DFT results

monoclinic O5Pb2Te [C2/c], neutral O monovacancy (site 2 of 3), 32-atom cell, chemical potentials of the pure elements
functional: SevenNet-0 (machine-learned potential)
ΔEf: 1.69 eV

MoN [P63/mmc], neutral Mo vacancy (site 2 of 2), 32-atom cell, N-rich
functional: GGA-PBE
ΔEf: -0.92 eV

LiIO3 [P63], neutral Li vacancy, 30-atom cell, from the pure elements
functional: GGA-PBE
ΔEf: 4.87 eV

tetragonal ordered W0.5Mo0.5O3 [P4cc], neutral O monovacancy (next to 1 W), 32-atom cell, chemical potentials of the pure elements
functional: GGA-PBE
remark: doubtful: the cell's symmetry or starting geometry may have kept it from a lower structure
ΔEf: 2.44 eV